First-principles data

Calculations on MgNi₃Al₉ in C2/m with DFT-r2SCAN yield a real relative permittivity (n² − k²) at 633 nm of -10 and an ε2 at 633 nm of 32.